Relaxed structures from a DFT study of these cases:
- a 2-atom Rh cluster on bare monoclinic WO3(001)
- a single Rh adatom on bare monoclinic WO3(001)
- a 3-atom Rh cluster on bare monoclinic WO3(001)
- a 4-atom Rh cluster on bare monoclinic WO3(001)
- a 5-atom Rh cluster on bare monoclinic WO3(001)
- a 6-atom Rh cluster on bare monoclinic WO3(001)

They can include metastable forms and reference structures, such as a clean host or a free molecule. Learned potentials proposed many of the starting structures, and made any amorphous part.

A slab (O96Rh2W32, net moment 3.2 μB), relaxed in PBEsol with the first 64 atoms held:
130
Lattice="10.4162 0 0 -0.0416 10.4161 0 0 0 34.3" pbc="T T F"
O 4.424 1.112 2
O 9.318 1.441 2.007
O 9.612 6.32 2
O 4.089 6.649 2.007
W 4.149 1.048 3.661
W 9.276 1.123 3.662
O 8.126 4.812 3.746
O 2.88 4.854 3.699
W 4.048 6.331 3.662
W 9.336 6.256 3.661
O 2.897 10.02 3.746
O 8.067 10.062 3.699
O 2.665 2.281 3.782
O 5.56 5.126 3.781
O 7.852 7.489 3.782
O 0.332 10.335 3.781
O 7.857 2.3 4.171
O 0.109 2.528 4.24
O 5.28 2.56 4.194
O 0.368 5.108 4.168
O 2.628 7.508 4.171
O 5.297 7.736 4.24
O 0.051 7.768 4.194
O 5.555 10.316 4.168
W 1.564 3.659 4.407
W 6.673 3.763 4.408
W 6.751 8.867 4.407
W 1.444 8.971 4.408
O 9.296 0.739 5.964
O 3.805 1.02 5.976
O 4.067 5.947 5.964
O 8.992 6.228 5.976
O 1.916 3.687 6.095
O 6.723 4.072 6.104
O 7.103 8.895 6.095
O 1.494 9.28 6.104
W 4.214 0.994 7.665
W 9.344 1.102 7.664
O 0.459 2.131 7.727
O 5.624 2.179 7.666
O 8.207 2.538 7.728
O 0.05 4.708 7.725
W 9.402 6.202 7.665
W 4.115 6.31 7.664
O 5.646 7.339 7.727
O 0.395 7.387 7.666
O 2.978 7.746 7.728
O 5.237 9.916 7.725
O 3.039 2.491 8.233
O 5.211 4.751 8.222
O 2.626 5.152 8.223
O 8.226 7.699 8.233
O -0.018 9.959 8.222
O 7.813 10.36 8.223
W 1.601 3.622 8.293
W 6.707 3.694 8.293
O 7.883 5.107 8.284
W 6.788 8.83 8.293
W 1.478 8.902 8.293
O 2.654 10.315 8.284
O 4.554 1.029 9.857
O 9.432 1.367 9.868
O 9.741 6.237 9.857
O 4.203 6.575 9.868
O 6.738 3.287 10.005
O 1.218 3.598 9.999
O 1.501 8.476 9.988
O 6.43 8.791 10.016
W 4.198 0.995 11.571
W 9.445 0.997 11.568
O 2.747 2.172 11.586
O 8.29 4.716 11.649
O 3.034 4.759 11.617
W 4.194 6.211 11.57
W 9.43 6.205 11.57
O 3.045 9.911 11.607
O 8.207 9.964 11.599
O 5.679 5.058 11.673
O 7.946 7.35 11.681
O 0.454 10.264 11.651
O 7.977 2.133 12.115
O 5.337 2.457 12.141
W 6.82 3.597 12.134
O 0.456 5.076 12.12
O 2.75 7.338 12.102
O 0.1 7.671 12.126
O 5.625 10.269 12.149
O 0.159 2.415 12.17
W 1.61 3.596 12.186
O 5.36 7.626 12.179
W 1.59 8.807 12.187
W 6.797 8.811 12.164
O 9.458 0.515 13.717
O 3.6 0.956 13.677
O 4.176 5.816 13.766
O 9.093 6.13 13.838
O 1.943 3.563 13.908
O 6.907 3.978 13.895
O 7.203 8.768 13.921
O 1.639 9.093 13.915
O 5.643 2.195 15.108
O 5.384 9.879 15.191
W 4.354 0.939 15.265
W 9.455 0.896 15.399
O 8.343 2.392 15.455
W 4.161 6.081 15.467
W 9.433 6.138 15.527
O 0.472 2.068 15.719
O 0.382 7.35 15.741
O 3.031 7.532 15.71
O 0.201 4.734 15.764
O 5.614 7.283 15.775
W 6.869 3.572 15.896
W 6.789 8.716 15.964
O 5.393 4.739 16.053
O 2.822 4.986 16.129
O 0.171 9.976 16.091
O 7.994 10.319 16.13
O 3.157 2.322 16.152
W 1.636 3.478 16.221
O 8.233 7.554 16.162
W 1.637 8.792 16.228
O 2.934 10.177 16.211
O 8.079 4.96 16.259
O 6.634 2.694 17.44
O 6.3 9.187 17.616
Rh 6.35 0.773 17.769
Rh 3.977 1.016 17.767
O 1.388 3.45 17.905
O 1.631 8.506 17.904

A slab (O96Rh2W32, net moment 3.2 μB), relaxed in rev-vdW-DF2 with the first 64 atoms held:
130
Lattice="10.4162 0 0 -0.0416 10.4161 0 0 0 34.3" pbc="T T F"
O 4.424 1.112 2
O 9.318 1.441 2.007
O 9.612 6.32 2
O 4.089 6.649 2.007
W 4.149 1.048 3.661
W 9.276 1.123 3.662
O 8.126 4.812 3.746
O 2.88 4.854 3.699
W 4.048 6.331 3.662
W 9.336 6.256 3.661
O 2.897 10.02 3.746
O 8.067 10.062 3.699
O 2.665 2.281 3.782
O 5.56 5.126 3.781
O 7.852 7.489 3.782
O 0.332 10.335 3.781
O 7.857 2.3 4.171
O 0.109 2.528 4.24
O 5.28 2.56 4.194
O 0.368 5.108 4.168
O 2.628 7.508 4.171
O 5.297 7.736 4.24
O 0.051 7.768 4.194
O 5.555 10.316 4.168
W 1.564 3.659 4.407
W 6.673 3.763 4.408
W 6.751 8.867 4.407
W 1.444 8.971 4.408
O 9.296 0.739 5.964
O 3.805 1.02 5.976
O 4.067 5.947 5.964
O 8.992 6.228 5.976
O 1.916 3.687 6.095
O 6.723 4.072 6.104
O 7.103 8.895 6.095
O 1.494 9.28 6.104
W 4.214 0.994 7.665
W 9.344 1.102 7.664
O 0.459 2.131 7.727
O 5.624 2.179 7.666
O 8.207 2.538 7.728
O 0.05 4.708 7.725
W 9.402 6.202 7.665
W 4.115 6.31 7.664
O 5.646 7.339 7.727
O 0.395 7.387 7.666
O 2.978 7.746 7.728
O 5.237 9.916 7.725
O 3.039 2.491 8.233
O 5.211 4.751 8.222
O 2.626 5.152 8.223
O 8.226 7.699 8.233
O -0.018 9.959 8.222
O 7.813 10.36 8.223
W 1.601 3.622 8.293
W 6.707 3.694 8.293
O 7.883 5.107 8.284
W 6.788 8.83 8.293
W 1.478 8.902 8.293
O 2.654 10.315 8.284
O 4.554 1.029 9.857
O 9.432 1.367 9.868
O 9.741 6.237 9.857
O 4.203 6.575 9.868
O 6.738 3.26 10.006
O 1.19 3.597 10.001
O 1.505 8.449 9.989
O 6.403 8.791 10.018
W 4.185 0.993 11.574
W 9.459 0.967 11.569
O 2.7 2.116 11.574
O 3.067 4.705 11.588
W 4.208 6.18 11.57
W 9.414 6.202 11.573
O 3.098 9.851 11.618
O 8.243 9.91 11.58
O 0.502 10.283 11.633
O 8.336 4.654 11.651
O 5.726 5.08 11.658
O 7.898 7.293 11.665
O 7.942 2.07 12.149
O 2.715 7.272 12.139
O 0.06 7.695 12.145
O 0.118 2.432 12.213
O 5.295 2.486 12.155
W 1.597 3.592 12.198
W 6.833 3.568 12.156
O 0.49 5.105 12.151
O 5.321 7.644 12.216
W 1.604 8.777 12.201
W 6.785 8.806 12.184
O 5.663 10.298 12.18
O 9.471 0.438 13.731
O 3.593 0.941 13.704
O 4.193 5.73 13.778
O 9.053 6.109 13.844
O 1.986 3.554 13.913
O 6.913 3.978 13.914
O 7.231 8.743 13.932
O 1.644 9.102 13.928
O 5.704 2.117 15.14
O 5.363 9.812 15.239
W 4.36 0.905 15.292
W 9.475 0.854 15.411
O 8.402 2.386 15.463
W 4.173 6.038 15.48
W 9.448 6.109 15.528
O 0.543 1.993 15.686
O 0.184 4.665 15.738
O 0.436 7.289 15.703
O 3.093 7.541 15.677
O 5.675 7.201 15.785
W 6.891 3.539 15.939
W 6.806 8.674 16.003
O 5.374 4.658 16.093
O 7.975 10.316 16.149
O 3.212 2.337 16.178
W 1.649 3.443 16.234
O 2.796 5.001 16.173
O 8.291 7.552 16.198
W 1.657 8.756 16.246
O 0.151 9.911 16.153
O 8.073 4.955 16.296
O 2.912 10.181 16.25
O 6.703 2.671 17.495
O 6.332 9.11 17.672
Rh 4.023 1.01 17.832
Rh 6.422 0.727 17.852
O 1.358 3.396 17.918
O 1.667 8.413 17.919

A slab (O96Rh2W32, net moment 1.1 μB), relaxed in PBEsol with the first 64 atoms held:
130
Lattice="10.4162 0 0 -0.0416 10.4161 0 0 0 34.3" pbc="T T F"
O 4.424 1.112 2
O 9.318 1.441 2.007
O 9.612 6.32 2
O 4.089 6.649 2.007
W 4.149 1.048 3.661
W 9.276 1.123 3.662
O 8.126 4.812 3.746
O 2.88 4.854 3.699
W 4.048 6.331 3.662
W 9.336 6.256 3.661
O 2.897 10.02 3.746
O 8.067 10.062 3.699
O 2.665 2.281 3.782
O 5.56 5.126 3.781
O 7.852 7.489 3.782
O 0.332 10.335 3.781
O 7.857 2.3 4.171
O 0.109 2.528 4.24
O 5.28 2.56 4.194
O 0.368 5.108 4.168
O 2.628 7.508 4.171
O 5.297 7.736 4.24
O 0.051 7.768 4.194
O 5.555 10.316 4.168
W 1.564 3.659 4.407
W 6.673 3.763 4.408
W 6.751 8.867 4.407
W 1.444 8.971 4.408
O 9.296 0.739 5.964
O 3.805 1.02 5.976
O 4.067 5.947 5.964
O 8.992 6.228 5.976
O 1.916 3.687 6.095
O 6.723 4.072 6.104
O 7.103 8.895 6.095
O 1.494 9.28 6.104
W 4.214 0.994 7.665
W 9.344 1.102 7.664
O 0.459 2.131 7.727
O 5.624 2.179 7.666
O 8.207 2.538 7.728
O 0.05 4.708 7.725
W 9.402 6.202 7.665
W 4.115 6.31 7.664
O 5.646 7.339 7.727
O 0.395 7.387 7.666
O 2.978 7.746 7.728
O 5.237 9.916 7.725
O 3.039 2.491 8.233
O 5.211 4.751 8.222
O 2.626 5.152 8.223
O 8.226 7.699 8.233
O -0.018 9.959 8.222
O 7.813 10.36 8.223
W 1.601 3.622 8.293
W 6.707 3.694 8.293
O 7.883 5.107 8.284
W 6.788 8.83 8.293
W 1.478 8.902 8.293
O 2.654 10.315 8.284
O 4.554 1.029 9.857
O 9.432 1.367 9.868
O 9.741 6.237 9.857
O 4.203 6.575 9.868
O 6.742 3.309 10.009
O 1.235 3.593 10.008
O 1.517 8.496 9.992
O 6.408 8.802 10
W 4.226 1.01 11.565
W 9.436 0.996 11.569
O 2.75 2.157 11.642
O 3.03 4.764 11.63
W 4.197 6.225 11.573
W 9.415 6.234 11.572
O 7.934 7.375 11.639
O 8.209 9.975 11.595
O 8.272 4.732 11.706
O 5.676 5.068 11.72
O 3.057 9.936 11.681
O 0.458 10.274 11.663
O 7.977 2.143 12.122
O 5.332 2.474 12.125
O 0.441 5.075 12.138
O 2.744 7.343 12.103
O 0.102 7.683 12.104
O 5.631 10.3 12.124
O 0.16 2.421 12.18
W 1.603 3.606 12.178
W 6.822 3.608 12.186
O 5.338 7.641 12.165
W 1.595 8.821 12.2
W 6.786 8.823 12.185
O 9.442 0.502 13.727
O 9.003 6.266 13.747
O 3.807 0.992 13.786
O 4.188 5.86 13.799
O 1.986 3.553 13.908
O 7.104 8.818 13.909
O 1.626 9.083 13.931
O 6.839 3.874 13.969
W 9.459 0.875 15.409
O 0.225 4.786 15.37
W 9.337 6.317 15.447
W 4.112 0.964 15.478
O 8.238 2.296 15.523
W 4.23 6.138 15.497
O 0.436 2.093 15.599
O 5.545 2.161 15.748
O 0.388 7.373 15.718
O 5.604 7.368 15.734
O 5.333 10.021 15.688
O 3.034 7.555 15.807
W 6.818 3.501 16.021
W 1.595 3.582 16.059
O 5.422 4.8 16.12
O 2.819 5.01 16.11
O 8.206 7.593 16.108
O 0.15 9.973 16.13
O 8.004 10.247 16.139
O 3.021 2.349 16.163
O 8.146 4.955 16.16
W 6.741 8.852 16.219
O 2.818 10.213 16.21
W 1.61 8.755 16.277
Rh 9.827 4.35 17.188
O 7.085 3.223 17.773
O 1.186 3.597 17.83
O 6.476 8.825 17.896
O 1.581 8.486 17.952
Rh 8.638 3.28 18.868

A slab (O96Rh2W32, net moment 1.1 μB), relaxed in rev-vdW-DF2 with the first 64 atoms held:
130
Lattice="10.4162 0 0 -0.0416 10.4161 0 0 0 34.3" pbc="T T F"
O 4.424 1.112 2
O 9.318 1.441 2.007
O 9.612 6.32 2
O 4.089 6.649 2.007
W 4.149 1.048 3.661
W 9.276 1.123 3.662
O 8.126 4.812 3.746
O 2.88 4.854 3.699
W 4.048 6.331 3.662
W 9.336 6.256 3.661
O 2.897 10.02 3.746
O 8.067 10.062 3.699
O 2.665 2.281 3.782
O 5.56 5.126 3.781
O 7.852 7.489 3.782
O 0.332 10.335 3.781
O 7.857 2.3 4.171
O 0.109 2.528 4.24
O 5.28 2.56 4.194
O 0.368 5.108 4.168
O 2.628 7.508 4.171
O 5.297 7.736 4.24
O 0.051 7.768 4.194
O 5.555 10.316 4.168
W 1.564 3.659 4.407
W 6.673 3.763 4.408
W 6.751 8.867 4.407
W 1.444 8.971 4.408
O 9.296 0.739 5.964
O 3.805 1.02 5.976
O 4.067 5.947 5.964
O 8.992 6.228 5.976
O 1.916 3.687 6.095
O 6.723 4.072 6.104
O 7.103 8.895 6.095
O 1.494 9.28 6.104
W 4.214 0.994 7.665
W 9.344 1.102 7.664
O 0.459 2.131 7.727
O 5.624 2.179 7.666
O 8.207 2.538 7.728
O 0.05 4.708 7.725
W 9.402 6.202 7.665
W 4.115 6.31 7.664
O 5.646 7.339 7.727
O 0.395 7.387 7.666
O 2.978 7.746 7.728
O 5.237 9.916 7.725
O 3.039 2.491 8.233
O 5.211 4.751 8.222
O 2.626 5.152 8.223
O 8.226 7.699 8.233
O -0.018 9.959 8.222
O 7.813 10.36 8.223
W 1.601 3.622 8.293
W 6.707 3.694 8.293
O 7.883 5.107 8.284
W 6.788 8.83 8.293
W 1.478 8.902 8.293
O 2.654 10.315 8.284
O 4.554 1.029 9.857
O 9.432 1.367 9.868
O 9.741 6.237 9.857
O 4.203 6.575 9.868
O 6.743 3.275 10.009
O 1.208 3.591 10.011
O 1.515 8.462 9.992
O 6.382 8.801 10.002
W 4.206 1.002 11.568
W 9.452 0.964 11.569
O 2.704 2.104 11.629
O 3.064 4.71 11.607
W 4.212 6.193 11.573
W 9.395 6.227 11.573
O 7.888 7.323 11.619
O 8.243 9.92 11.575
O 0.503 10.287 11.638
O 8.316 4.67 11.692
O 5.722 5.086 11.694
O 3.1 9.872 11.665
O 2.71 7.275 12.142
O 0.056 7.706 12.134
O 7.947 2.082 12.161
O 0.125 2.433 12.221
O 5.289 2.497 12.153
W 1.591 3.603 12.198
W 6.832 3.575 12.198
O 0.47 5.101 12.176
O 5.302 7.654 12.204
W 1.607 8.786 12.21
W 6.773 8.82 12.2
O 5.662 10.328 12.162
O 9.473 0.417 13.739
O 3.744 0.948 13.799
O 4.213 5.77 13.815
O 8.941 6.226 13.767
O 2.021 3.54 13.921
O 7.146 8.79 13.918
O 1.638 9.101 13.938
O 6.855 3.899 13.974
W 9.48 0.834 15.419
O 0.197 4.717 15.397
W 4.116 0.924 15.485
O 8.296 2.3 15.478
W 4.25 6.092 15.512
W 9.344 6.279 15.456
O 0.499 2.022 15.602
O 5.6 2.085 15.671
O 0.434 7.314 15.65
O 5.67 7.284 15.735
O 5.306 9.934 15.669
O 3.089 7.558 15.773
W 6.839 3.456 16.032
W 1.61 3.545 16.102
O 3.087 2.351 16.199
O 5.405 4.719 16.172
O 8.147 4.939 16.233
O 2.795 5.018 16.155
O 8.267 7.595 16.159
W 6.753 8.819 16.242
O 0.128 9.902 16.177
O 7.977 10.261 16.163
W 1.625 8.709 16.288
O 2.8 10.206 16.271
Rh 9.854 4.304 17.265
O 7.104 3.091 17.772
O 1.222 3.505 17.884
O 6.458 8.799 17.921
O 1.592 8.365 17.956
Rh 8.68 3.05 18.875

A slab (O96Rh3W32, net moment 2.9 μB), relaxed in r2SCAN+rVV10 with the first 64 atoms held:
131
Lattice="10.4162 0 0 -0.0416 10.4161 0 0 0 34.3" pbc="T T F"
O 4.424 1.112 2
O 9.318 1.441 2.007
O 9.612 6.32 2
O 4.089 6.649 2.007
W 4.149 1.048 3.661
W 9.276 1.123 3.662
O 8.126 4.812 3.746
O 2.88 4.854 3.699
W 4.048 6.331 3.662
W 9.336 6.256 3.661
O 2.897 10.02 3.746
O 8.067 10.062 3.699
O 2.665 2.281 3.782
O 5.56 5.126 3.781
O 7.852 7.489 3.782
O 0.332 10.335 3.781
O 7.857 2.3 4.171
O 0.109 2.528 4.24
O 5.28 2.56 4.194
O 0.368 5.108 4.168
O 2.628 7.508 4.171
O 5.297 7.736 4.24
O 0.051 7.768 4.194
O 5.555 10.316 4.168
W 1.564 3.659 4.407
W 6.673 3.763 4.408
W 6.751 8.867 4.407
W 1.444 8.971 4.408
O 9.296 0.739 5.964
O 3.805 1.02 5.976
O 4.067 5.947 5.964
O 8.992 6.228 5.976
O 1.916 3.687 6.095
O 6.723 4.072 6.104
O 7.103 8.895 6.095
O 1.494 9.28 6.104
W 4.214 0.994 7.665
W 9.344 1.102 7.664
O 0.459 2.131 7.727
O 5.624 2.179 7.666
O 8.207 2.538 7.728
O 0.05 4.708 7.725
W 9.402 6.202 7.665
W 4.115 6.31 7.664
O 5.646 7.339 7.727
O 0.395 7.387 7.666
O 2.978 7.746 7.728
O 5.237 9.916 7.725
O 3.039 2.491 8.233
O 5.211 4.751 8.222
O 2.626 5.152 8.223
O 8.226 7.699 8.233
O -0.018 9.959 8.222
O 7.813 10.36 8.223
W 1.601 3.622 8.293
W 6.707 3.694 8.293
O 7.883 5.107 8.284
W 6.788 8.83 8.293
W 1.478 8.902 8.293
O 2.654 10.315 8.284
O 4.554 1.029 9.857
O 9.432 1.367 9.868
O 9.741 6.237 9.857
O 4.203 6.575 9.868
O 6.745 3.236 9.973
O 1.199 3.591 9.996
O 1.52 8.446 9.98
O 6.364 8.803 9.983
W 9.461 0.888 11.537
W 4.147 0.986 11.547
O 3.053 4.716 11.531
W 4.248 6.102 11.543
O 7.9 7.353 11.538
O 8.24 9.917 11.508
O 2.725 2.127 11.588
O 8.321 4.663 11.6
O 5.756 5.076 11.579
W 9.311 6.203 11.555
O 3.109 9.865 11.576
O 0.525 10.29 11.57
O 7.987 2.08 12.127
O 5.298 2.483 12.102
O 2.752 7.293 12.146
O 0.078 7.703 12.109
W 1.605 8.711 12.131
O 5.677 10.329 12.135
O 0.147 2.424 12.197
W 6.827 3.492 12.169
W 1.525 3.616 12.158
O 0.48 5.112 12.152
O 5.321 7.63 12.195
W 6.714 8.82 12.168
O 9.438 0.433 13.671
O 3.823 0.941 13.742
O 4.284 5.629 13.691
O 8.864 6.197 13.688
O 7.183 8.78 13.845
O 1.683 9.214 13.825
O 2.033 3.561 13.852
O 6.835 3.852 13.871
O 0.487 7.33 14.854
O 0.235 4.712 15.273
W 4.119 0.85 15.441
W 9.446 0.804 15.354
W 4.383 5.995 15.379
W 9.408 6.083 15.351
O 0.448 2.021 15.526
O 5.753 7.213 15.546
O 3.169 7.5 15.52
O 8.283 2.243 15.572
O 5.332 9.872 15.603
O 5.588 2.037 15.742
W 1.498 8.55 15.847
W 1.582 3.479 15.96
O 8.142 4.879 16.033
O 2.779 10.086 16.045
O 3.02 2.285 16.118
O 5.433 4.675 16.121
O 2.844 5.009 16.103
O 0.092 9.882 16.087
O 7.983 10.184 16.084
W 6.884 3.397 16.173
O 8.31 7.507 16.18
W 6.771 8.75 16.161
Rh 2.314 6.673 17.266
Rh 9.977 7.856 17.353
O 1.032 3.755 17.604
O 7.007 3.161 17.841
O 1.461 8.412 17.814
O 6.434 8.701 17.818
Rh 0.344 5.663 18.159

A slab (O96Rh3W32, net moment 0.9 μB), relaxed in r2SCAN+rVV10 with the first 64 atoms held:
131
Lattice="10.4162 0 0 -0.0416 10.4161 0 0 0 34.3" pbc="T T F"
O 4.424 1.112 2
O 9.318 1.441 2.007
O 9.612 6.32 2
O 4.089 6.649 2.007
W 4.149 1.048 3.661
W 9.276 1.123 3.662
O 8.126 4.812 3.746
O 2.88 4.854 3.699
W 4.048 6.331 3.662
W 9.336 6.256 3.661
O 2.897 10.02 3.746
O 8.067 10.062 3.699
O 2.665 2.281 3.782
O 5.56 5.126 3.781
O 7.852 7.489 3.782
O 0.332 10.335 3.781
O 7.857 2.3 4.171
O 0.109 2.528 4.24
O 5.28 2.56 4.194
O 0.368 5.108 4.168
O 2.628 7.508 4.171
O 5.297 7.736 4.24
O 0.051 7.768 4.194
O 5.555 10.316 4.168
W 1.564 3.659 4.407
W 6.673 3.763 4.408
W 6.751 8.867 4.407
W 1.444 8.971 4.408
O 9.296 0.739 5.964
O 3.805 1.02 5.976
O 4.067 5.947 5.964
O 8.992 6.228 5.976
O 1.916 3.687 6.095
O 6.723 4.072 6.104
O 7.103 8.895 6.095
O 1.494 9.28 6.104
W 4.214 0.994 7.665
W 9.344 1.102 7.664
O 0.459 2.131 7.727
O 5.624 2.179 7.666
O 8.207 2.538 7.728
O 0.05 4.708 7.725
W 9.402 6.202 7.665
W 4.115 6.31 7.664
O 5.646 7.339 7.727
O 0.395 7.387 7.666
O 2.978 7.746 7.728
O 5.237 9.916 7.725
O 3.039 2.491 8.233
O 5.211 4.751 8.222
O 2.626 5.152 8.223
O 8.226 7.699 8.233
O -0.018 9.959 8.222
O 7.813 10.36 8.223
W 1.601 3.622 8.293
W 6.707 3.694 8.293
O 7.883 5.107 8.284
W 6.788 8.83 8.293
W 1.478 8.902 8.293
O 2.654 10.315 8.284
O 4.554 1.029 9.857
O 9.432 1.367 9.868
O 9.741 6.237 9.857
O 4.203 6.575 9.868
O 6.736 3.231 9.973
O 1.207 3.596 9.993
O 1.523 8.459 9.983
O 6.377 8.825 9.986
W 9.482 0.906 11.544
W 4.148 0.99 11.544
O 3.073 4.71 11.547
W 4.261 6.102 11.54
O 7.906 7.378 11.54
O 2.717 2.116 11.581
O 8.314 4.651 11.574
O 5.772 5.076 11.568
W 9.301 6.197 11.564
O 3.117 9.867 11.597
O 8.254 9.931 11.564
O 0.534 10.291 11.592
O 7.972 2.079 12.118
O 5.285 2.494 12.115
O 0.493 5.119 12.148
O 2.755 7.285 12.128
O 0.088 7.705 12.123
W 1.613 8.704 12.14
O 5.675 10.351 12.13
O 0.131 2.446 12.158
W 6.826 3.491 12.166
W 1.534 3.619 12.157
O 5.325 7.654 12.153
W 6.715 8.839 12.168
O 8.863 6.166 13.623
O 9.498 0.565 13.706
O 4.364 5.719 13.661
O 3.803 0.95 13.824
O 2.031 3.482 13.834
O 1.728 9.176 13.845
O 6.837 3.836 13.884
O 7.102 8.819 13.872
O 0.575 7.282 14.963
O 0.186 4.587 15.148
W 9.608 6.127 15.254
W 9.494 0.829 15.411
W 4.311 6.047 15.354
W 4.114 0.915 15.517
O 3.203 7.558 15.506
O 8.312 2.328 15.613
O 5.753 7.243 15.668
O 5.324 9.934 15.708
O 0.472 2.022 15.766
O 5.607 2.084 15.75
O 2.824 5.027 15.865
O 8.446 7.655 15.9
W 1.644 8.62 15.899
W 1.602 3.571 16.025
O 8.042 5.036 15.956
O 0.138 9.825 15.98
W 6.866 3.443 16.103
O 5.387 4.701 16.093
W 6.779 8.767 16.123
O 7.994 10.258 16.058
O 3.042 2.329 16.22
O 2.791 10.11 16.233
O 1.256 7.733 17.372
O 1.095 4.061 17.599
Rh 10.281 6.183 17.714
Rh 8.356 7.672 17.842
O 7.024 3.282 17.853
Rh 7.929 5.243 17.887
O 6.503 8.816 17.865

A slab (O96Rh3W32, net moment 0.9 μB), relaxed in r2SCAN+rVV10 with the first 64 atoms held:
131
Lattice="10.4162 0 0 -0.0416 10.4161 0 0 0 34.3" pbc="T T F"
O 4.424 1.112 2
O 9.318 1.441 2.007
O 9.612 6.32 2
O 4.089 6.649 2.007
W 4.149 1.048 3.661
W 9.276 1.123 3.662
O 8.126 4.812 3.746
O 2.88 4.854 3.699
W 4.048 6.331 3.662
W 9.336 6.256 3.661
O 2.897 10.02 3.746
O 8.067 10.062 3.699
O 2.665 2.281 3.782
O 5.56 5.126 3.781
O 7.852 7.489 3.782
O 0.332 10.335 3.781
O 7.857 2.3 4.171
O 0.109 2.528 4.24
O 5.28 2.56 4.194
O 0.368 5.108 4.168
O 2.628 7.508 4.171
O 5.297 7.736 4.24
O 0.051 7.768 4.194
O 5.555 10.316 4.168
W 1.564 3.659 4.407
W 6.673 3.763 4.408
W 6.751 8.867 4.407
W 1.444 8.971 4.408
O 9.296 0.739 5.964
O 3.805 1.02 5.976
O 4.067 5.947 5.964
O 8.992 6.228 5.976
O 1.916 3.687 6.095
O 6.723 4.072 6.104
O 7.103 8.895 6.095
O 1.494 9.28 6.104
W 4.214 0.994 7.665
W 9.344 1.102 7.664
O 0.459 2.131 7.727
O 5.624 2.179 7.666
O 8.207 2.538 7.728
O 0.05 4.708 7.725
W 9.402 6.202 7.665
W 4.115 6.31 7.664
O 5.646 7.339 7.727
O 0.395 7.387 7.666
O 2.978 7.746 7.728
O 5.237 9.916 7.725
O 3.039 2.491 8.233
O 5.211 4.751 8.222
O 2.626 5.152 8.223
O 8.226 7.699 8.233
O -0.018 9.959 8.222
O 7.813 10.36 8.223
W 1.601 3.622 8.293
W 6.707 3.694 8.293
O 7.883 5.107 8.284
W 6.788 8.83 8.293
W 1.478 8.902 8.293
O 2.654 10.315 8.284
O 4.554 1.029 9.857
O 9.432 1.367 9.868
O 9.741 6.237 9.857
O 4.203 6.575 9.868
O 6.734 3.261 9.98
O 1.194 3.595 9.989
O 1.495 8.477 9.988
O 6.391 8.79 9.994
W 9.447 0.909 11.548
O 3.07 4.715 11.535
W 4.234 6.116 11.547
W 9.334 6.184 11.543
O 8.259 9.907 11.523
W 4.132 0.986 11.555
O 2.723 2.152 11.589
O 8.34 4.66 11.604
O 5.756 5.103 11.626
O 7.906 7.318 11.607
O 3.079 9.872 11.606
O 0.525 10.314 11.667
O 7.963 2.084 12.085
O 5.298 2.499 12.131
O 0.511 5.157 12.08
O 2.725 7.306 12.097
O 0.051 7.718 12.115
O 5.695 10.332 12.12
O 0.125 2.46 12.174
W 6.819 3.512 12.175
W 1.52 3.628 12.157
O 5.307 7.66 12.181
W 1.576 8.715 12.184
W 6.717 8.817 12.157
O 3.805 0.926 13.642
O 9.384 0.581 13.689
O 4.172 5.765 13.707
O 9.093 6.103 13.788
O 7.205 8.735 13.842
O 1.9 3.672 13.864
O 6.937 3.909 13.866
O 1.617 9.008 13.935
W 4.348 1.047 15.306
O 5.394 9.843 15.279
W 9.479 0.897 15.384
O 5.814 2.084 15.409
W 4.235 6.048 15.41
O 0.535 2.07 15.495
W 9.332 6.108 15.492
O 5.664 7.237 15.628
O 3.059 7.52 15.714
O 8.389 2.368 15.786
O 3.23 2.505 15.799
O 0.388 7.264 15.801
O 0.128 4.693 15.884
O 5.358 4.672 16.018
W 6.834 8.746 16.041
O 0.125 9.944 16.03
O 2.786 10.223 15.981
O 7.979 10.229 15.998
W 1.597 3.549 16.101
O 2.778 5.034 16.102
O 8.256 7.548 16.135
W 1.562 8.667 16.066
W 6.886 3.511 16.205
O 8.024 5.005 16.235
Rh 4.384 9.697 17.141
Rh 2.996 1.304 17.576
O 6.261 8.914 17.714
O 1.586 3.114 17.795
O 6.73 3.152 17.849
O 1.701 8.716 17.85
Rh 2.808 9.714 19.048
